Calculations on Sr<sub>3</sub>Ag<sub>2</sub>Sn<sub>4</sub> (C2/m) with DFT (r2SCAN) yield a plasma energy of 3.06 eV, a Fermi velocity v<sub>F</sub> (rms) of 5.18 ×10⁵ m/s, a resistivity–mean free path product (ρλ) of 28.9 ×10⁻¹⁶ Ω m², a smallest intraband plasma frequency of 1.84 eV, a largest principal value of ω<sub>p</sub> of 3.63 eV and a ρλ product along the best axis of 20.5 ×10⁻¹⁶ Ω m².
With DFT (r2SCAN), we obtain for La<sub>2</sub>YMg (I4/mmm) an E<sub>f</sub> of -0.05 eV/atom.
Calculations on Cs<sub>2</sub>KInBi<sub>2</sub> (Ibam) with r2SCAN+rVV10 yield an energy above the convex hull of 0.0 meV/atom, a cohesive energy (E<sub>coh</sub>) of 2.26 eV/atom, a D<sub>calc</sub> of 5.26 g cm⁻³ and a formation energy per atom including spin-orbit coupling of -0.554 eV/atom.
With DFT (r2SCAN), we obtain for La<sub>3</sub>PtGa<sub>3</sub> (C2/m) an occupation n_4s per Ga atom of 1.2, an E<sub>F</sub>-referenced center of mass of the occupied Ga 4s partial DOS of -6.04 eV, an occupation n_4p per Ga atom of 2.1 and an E<sub>F</sub>-referenced center of mass of the occupied Ga 4p partial DOS of -1.81 eV.
Calculations on Li4ZnTeO6 (C2) with DFT (r2SCAN) yield an occupation n_3d per Zn atom of 9.9, an occupied Zn 3d band center relative to the valence band maximum of -4.14 eV, an occupation n_5s per Te atom of 0.7, an occupied Te 5s band center relative to the valence band maximum of -9.18 eV, an occupation n_5p per Te atom of 1.3 and an occupied Te 5p band center relative to the valence band maximum of -5.36 eV.
Calculations on FeCu<sub>5</sub> (C2/m) with DFT (r2SCAN) yield a single-crystal elastic constant C46 of 11.5 GPa.
With DFT (r2SCAN), we obtain for WCrB<sub>2</sub> (I4<sub>1</sub>md) an occupation n_5d per W atom of 4.9, an E<sub>F</sub>-referenced center of mass of the occupied W 5d partial DOS of -4.12 eV, an occupation n_3d per Cr atom of 5.1, an E<sub>F</sub>-referenced center of mass of the occupied Cr 3d partial DOS of -2.78 eV, an occupation n_2p per B atom of 2.5 and an E<sub>F</sub>-referenced center of mass of the occupied B 2p partial DOS of -5.60 eV.
With DFT (r2SCAN), we obtain for Ce<sub>3</sub>CuGeS<sub>7</sub> (P6<sub>3</sub>) a D<sub>calc</sub> of 4.83 g cm⁻³. As measured, Ce3CuGeS7 (P63) has a density of 4.909 g/cm³ (hexagonal, calculated from X-ray cell).
Calculations on La2Ga4O9 (Pbam) with r2SCAN shifted to the HSE06 gap yield a refractive index along the a axis at 589 nm of 1.96, a real part of the refractive index for E ∥ b at 589 nm of 1.95 and a c-axis refractive index at 589 nm of 1.91.
With DFT (r2SCAN), we obtain for Ti4InPN2 (P-6m2) an occupation n_3p per P atom of 3.7, an E<sub>F</sub>-referenced center of mass of the occupied P 3p partial DOS of -3.90 eV, an occupation n_2p per N atom of 4.1 and an E<sub>F</sub>-referenced center of mass of the occupied N 2p partial DOS of -5.58 eV.
Calculations on La2Ni4RhSb3 (P-4m2) with DFT (r2SCAN) yield an average Bader volume of La of 21.4 Å³, an average Bader volume of Ni of 14.8 Å³, an average Bader volume of Rh of 20.0 Å³ and an average Bader volume of Sb of 23.4 Å³.
Calculations on Ni<sub>3</sub>CrS<sub>4</sub> (P-43m) with DFT (r2SCAN) yield a single-crystal elastic constant C11 of 119 GPa, a single-crystal elastic constant C12 of 29.6 GPa and a single-crystal elastic constant C44 of 15.1 GPa.
Calculations on Zn3Al5 (P4/mmm) with DFT (r2SCAN) yield a free-carrier plasma energy without interband screening of 10.33 eV, a minimum unscreened plasma energy over polarizations of 8.94 eV, an energy of the lowest plasmon mode of 14.72 eV, a −Re(ε)/Im(ε) at a wavelength of 633 nm of 1.1, a percentage of solar radiation absorbed by an opaque slab of 11 % and a fraction of daylight transmitted by a 10-nm-thick film of 8 %.
With DFT (r2SCAN), we obtain for SrCa<sub>3</sub>Al<sub>8</sub> (R3m) a shear modulus of 44.6 GPa, an E of 107 GPa, a Poisson's ratio σ of 0.19, a D<sub>calc</sub> of 2.69 g cm⁻³, a bulk modulus of 58.1 GPa and a universal anisotropic index of 0.00.
With DFT (r2SCAN), we obtain for Mn<sub>3</sub>CoAl<sub>4</sub> (P4/mmm) an E<sub>f</sub> of -0.37 eV/atom.
With DFT (r2SCAN), we obtain for Cu<sub>2</sub>AuZn<sub>3</sub> (Cmmm) a V<sub>zz</sub>(Cu) of 1.58 ×10²¹ V/m², a Cu quadrupolar asymmetry parameter η<sub>Q</sub> of 0.06, a magnitude of the Cu quadrupole coupling constant of 8.41 MHz and a highest-frequency Cu NQR line of 4.21 MHz.
With hybrid DFT (HSE06), we obtain for RhF3 (Cmc21) a calculated band gap E<sub>g</sub> of 2.66 eV.
Calculations on CsGdFeO<sub>3</sub> (P2<sub>1</sub>/m) with r2SCAN+U yield an effective mass of electrons along the crystallographic b axis of 1.6 m₀, an effective mass of electrons at an angle of 15° to the crystallographic a axis of 2.1 m₀ and an electron effective mass at 15° from c* of 2.4 m₀.
Calculations on Tl<sub>3</sub>LaCl<sub>6</sub> (P2<sub>1</sub>/c) with hybrid DFT (HSE06) yield a calculated minimum direct band gap of 4.87 eV, a calculated fundamental gap including spin–orbit effects of 4.52 eV and a calculated smallest direct gap including spin–orbit coupling (SOC) of 4.58 eV.
Calculations on CrTiSbO<sub>6</sub> (P4<sub>2</sub>nm) with r2SCAN+U yield a conduction-band effective mass of 3.30 m₀.
With DFT (r2SCAN), we obtain for Zr8Mn (I4/mmm) an occupation n_4d per Zr atom of 3.1, an E<sub>F</sub>-referenced center of mass of the occupied Zr 4d partial DOS of -1.37 eV, an occupation n_3d per Mn atom of 5.4 and an E<sub>F</sub>-referenced center of mass of the occupied Mn 3d partial DOS of -3.18 eV.
With DFT (r2SCAN), we obtain for Co<sub>5</sub>Ni (Amm2) a Co-3d N(E<sub>F</sub>) per eV per Co atom of 0.70 and a Ni-3d N(E<sub>F</sub>) per eV per Ni atom of 0.56.
Calculations on Sc<sub>3</sub>CuAu<sub>2</sub> (P4/mmm) with DFT (r2SCAN) (remark: metallic, and in good metals electrons carry most of the heat) yield a B/G ratio of 2.48, a longitudinal sound velocity of 4.35 km s⁻¹, a sound velocity v<sub>T</sub> (shear mode) of 2.23 km s⁻¹, a v<sub>m</sub> of 2.50 km s⁻¹, a T<sub>D</sub> of 281 K and a κ<sub>L</sub>,min of 0.70 W/(m·K).
With DFT (r2SCAN), we obtain for Th(SO4)(TeO3) (P21/c) an average Bader volume of Th of 16.8 Å³, an average Bader volume of Te of 21.4 Å³, an average Bader volume of S of 3.4 Å³ and an average Bader volume of O of 14.8 Å³.
With DFT (r2SCAN), we obtain for VP<sub>4</sub> (C2/c) a shear modulus of 61.7 GPa, an E of 148 GPa, a Poisson's ratio σ of 0.20, a D<sub>calc</sub> of 3.51 g cm⁻³, a bulk modulus of 78.3 GPa and a universal anisotropic index of 3.0.
With r2SCAN+rVV10, we obtain for GaPSe<sub>2</sub>S<sub>2</sub> (C2) a bulk modulus of 28 GPa.
With r2SCAN+U, we obtain for ZrVO4 (P2/c) a pressure derivative of the band gap of -3.7 meV/GPa, a calculated band gap volume deformation potential of 0.85 eV, a calculated slope of the minimum direct gap vs. ln(V/V<sub>0</sub>) of 1.10 eV, a fractional change in magnetic moment per fractional change in volume of 0.39 and a bulk modulus of 232 GPa.
Calculations on Ca4Rh7As6 (Im-3m) with DFT (r2SCAN) yield a d<sub>NN</sub>(Rh–As) of 2.55 Å and a d<sub>NN</sub>(Ca–Rh) of 2.95 Å.
With DFT (r2SCAN), we obtain for PdAl<sub>2</sub> (Pnma) a L* value of 81, a CIELAB a* of -1, a b* of -1 and a colour coordinate C* (CIELAB) of 2.
With r2SCAN+U, we obtain for stibivanite-2O (VSb<sub>2</sub>O<sub>5</sub>) an n-type DOS effective mass of 2.4 m₀, an effective density of states in the conduction band at room temperature of 9.4e+19 per cm³, a ΔE to next CB (same spin) of 0.00 eV, a hole effective mass of 12 m₀, a hole DOS effective mass of 13 m₀ and a hole effective density of states (Nv) at room temperature of 1.2e+21 per cm³.
With DFT (r2SCAN), we obtain for Cu5GeP (P4/mmm) a plasma energy of 6.03 eV, a Fermi velocity v<sub>F</sub> (rms) of 8.36 ×10⁵ m/s, a resistivity–mean free path product (ρλ) of 11.6 ×10⁻¹⁶ Ω m², a smallest intraband plasma frequency of 5.55 eV, a largest principal value of ω<sub>p</sub> of 6.25 eV and a ρλ product along the best axis of 11.0 ×10⁻¹⁶ Ω m².
With DFT (r2SCAN), we obtain for HfZr<sub>3</sub>C<sub>2</sub>Sb<sub>2</sub> (P3m1) a single-crystal elastic constant C11 of 189 GPa, a single-crystal elastic constant C12 of 127 GPa, a single-crystal elastic constant C13 of 107 GPa, a single-crystal elastic constant C33 of 250 GPa, a single-crystal elastic constant C44 of 109 GPa and a single-crystal elastic constant C14 of 0.5 GPa.